First-principles data

compound	space group	case	functional	remark	result
α-In2Se3-type monolayer of Ga2S3 in its polar form	-	the polar form is taken with its fourfold metal below and sixfold above, in an applied vertical field D/ε0, positive upward, atoms held fixed	r2SCAN+rVV10	not checked against measurements	theoretical band gap under an applied electric field of 2 V/nm 2.148 eV
amorphous InGaO_x (In/Ga = 2/1)	-	O atom (bonded to 3 In and 1 Ga at 1.90 to 2.45 Å), defect-free quenched configuration #2	HSE06 on r2SCAN geometries	such values missed their lab check; a learned potential made the glass	¹⁷O C_Q 1.59 MHz
InGaZnO4 (amorphous, 6.9 surface OH per nm²)	-	C atom (bonded to 3 H and N; one of 6 alike) of intact adsorbed SiH(NMe2)3, surface concentration Γ = 0.86 nm⁻²	r2SCAN ΔSCF on r2SCAN+rVV10 geometries	its lab check passed, but had no case like this; one small patch, and a learned potential made the glass; the surface is metastable, as it has a lower form; at best metastable, as a reacted form is lower	C 1s BE (vs. E_vac of the adsorbate-free surface, one-point calibration to experiment) 290.33 eV
bare Cu(111) surface	-	reaction Mo(NMe2)4 → Mo(NMe2)3* + NMe2* (Mo(NMe2)4 = tetrakis(dimethylamido)molybdenum), lateral cell area: 0.88 nm²	optB88-vdW//r2SCAN+rVV10	r2SCAN+rVV10 missed its lab check on barriers; crowded by its periodic images; the saddle may be that of another motion	activation barrier relative to the adsorbed state 0.55 eV; apparent activation energy relative to the separated reactants -0.86 eV
hydroxylated m-HfO2(-111) slab with 2.3 singly coordinated and 2.3 bridge-bonded OH groups per nm² of surface	-	surface Hf atom (bonded to 6 O, and to O of the adsorbate; 1.7 Å below the adsorbate-free surface's top heavy atom) beside the adsorbed product of the step O-HfCl3* + H2O → O-HfCl2(OH)* + HCl (earlier: HfCl4 binds at O-H and loses Cl as HCl), surface concentration Γ = 0.76 nm⁻²	r2SCAN+rVV10	the product may have lower forms	d_min(Hf–O) 2.02 angstrom; largest bonded Hf–O distance 2.30 angstrom; Hf–O bond length to the adsorbate 2.18 angstrom
wurtzite Zn0.67Mg0.33O with Li on 8.33% of the cation sites and compensating vacancies on 4.17% of the O sites	-	stress-free, one quasi-random Zn28Mg16Li4O46 cell, single domain	r2SCAN+rVV10	not checked against measurements	piezoelectric stress constant e33 1.46 C/m²; piezoelectric stress constant e31 -0.56 C/m²; piezoelectric stress constant e15 -0.44 C/m²; effective thin-film piezoelectric coefficient e31,f -1.39 C/m²
adsorbed acetylacetonato complex MoO2(acac) on Mo(110)	-	acac: acetylacetonate	RPBE//rev-vdW-DF2	the same calculation in rev-vdW-DF2 missed its lab check	ΔE_form (ref. Mo(s), CH4(g), H2O(g), H2(g)) 4.22 eV
alpha-quartz silica	P3221, No. 154	magnesium-on-silicon substitution complexed with a tin-on-silicon substitution, total magnetic moment 1 μB for q = -1 and 0 μB for q = -2, metastable configuration at q = -2	DD-r2SCAN	one vibration describes it poorly; such barriers missed their lab check, and real ones can be far lower	nonradiative electron capture barrier in the Marcus approximation, charge state -1 before capture 2.22 eV; Marcus barrier for valence-band hole capture by the -2 charge state 2.00 eV
Sn-substituted anatase TiO2 (1 Sn on Ti sites per 8 formula units)	-	pseudomorphic (001) layer, biaxial strain ε_∥ = +2%, P-42m, indexed on the ideal anatase cell with b ≥ a, one domain, constant-strain conditions at 0 K	LDA	the same calculation in r2SCAN+rVV10 missed its lab check; functionals disagree on whether it's polar	lowest principal static k-value 23.4; median eigenvalue of the static permittivity tensor ε_s 111; highest principal value of the static permittivity tensor 111
gas-phase reaction SbH2Ph → SbH + C6H6	-	-	ωB97M-V//PBE0-D3(BJ)	not checked against measurements	reaction enthalpy ΔH_r at T = 298 K 62.2 kJ mol⁻¹; ΔG (298 K, 1 bar) 30 kJ mol⁻¹; ΔG (500 K, 1 bar) 7 kJ mol⁻¹; ΔG (700 K, 1 bar) -15 kJ mol⁻¹
Si(100)-(2×1), with one H on each dimer atom	-	etch step (*O)(*Si)(*SiH)SiH + HCl(g) → (*O)(*SiH)SiHCl + *SiH (HCl breaking the Si-Si back bond; O inserted in one of its back bonds), 1.18 nm² cell	HSE06-D3(BJ)//r2SCAN+rVV10	r2SCAN+rVV10 missed its lab check on barriers	E_a (from the adsorbed state) 1.61 eV; E_TS (relative to separated reactants) 1.40 eV; backward barrier 2.24 eV; overall activation energy (maximum energy increase from any state to any subsequent state) 1.61 eV
diamond (carbon)	-	substitutional silicon atom complexed with hydrogen at an interstitial site, charge -1, atom: C with 3 C at 1.49 to 1.54 Å and 1 Si at 1.74 Å, 1.7 Å from the defect	HSE06 ΔSCF on r2SCAN geometries	such values missed their lab check	C 1s BE shift vs. pristine crystal -2.74 eV
reaction IrO(Cp)* → Ir(Cp)* + O* on Ir(211)	-	-	RPBE//rev-vdW-DF2	this method puts whole depositions too far uphill	reaction energy at infinite separation of the adsorbed species -1.02 eV
cubic trinickel aluminide	Pm-3m, No. 221	interstitial chlorine diffusion, exposed to Cl2 at 1 bar, extrapolated from infinite dilution, ignoring compound formation	RPBE + harmonic transition-state theory on rescaled r2SCAN geometries and vibrations	not checked against measurements; run without spin, though r2SCAN would give the crystal moments; the small cell strains the interstitial, raising its energy; the small cell strains the saddle, raising its energy	log10 P (permeability in atoms/m/s, T = 100 °C) -52.0; log10 P (permeability in atoms/m/s, T = 400 °C) -21.0; log10 P (permeability in atoms/m/s, T = 800 °C) -6.6
an O vacancy with added N near the interface of amorphous Al2O3 on amorphous InGaZnO4	-	1.5 Å into the amorphous InGaZnO4 from interface 1	HISS	one site in one model; a nearby site is lower; a lower state of another sort isn't counted; the same calculation in HSE06 missed its lab check	defect level (+3/+2) above E_V of a-InGaZnO4 2.22 eV
pristine Ru(0001)	-	surface Ru atom (bonded to 9 Ru, and to F of the adsorbate; 0.1 Å above the adsorbate-free surface's top heavy atom; one of 7 alike) beside the adsorbed product of the step MoF6 → MoF5* + F*, surface concentration Γ = 0.99 nm⁻²	r2SCAN ΔSCF on r2SCAN+rVV10 geometries	its lab check passed, but had no case like this; the product may have lower forms	BE(Ru 3d5/2) relative to the Fermi edge with single-line experimental calibration 279.77 eV; ruthenium 3d5/2 core-electron binding energy shift (ΔCEBE) from the same level in the substrate -0.22 eV; initial-state component of the Ru 3d5/2 binding energy shift with respect to the substrate line -0.16 eV; Ru 3d5/2 core-level shift from the substrate line (final-state part only) -0.06 eV